## the third transition state in the aqueous cleavage of the In-As bond of In(OH)2(H2O)-AsH2 (a cluster model of InAs) by HF, 4 further explicit waters, etchant at 1 mol/L, a path on which the metal first binds the new group; at this point: In-As breaks
ωB97M-V/SMD//B3LYP-D4 results
In-As Wiberg bond order (bond to the leaving group): 0.12
intrinsic atomic orbital charge on the central In: 1.59 e
intrinsic atomic orbital charge on the leaving As: 0.15 e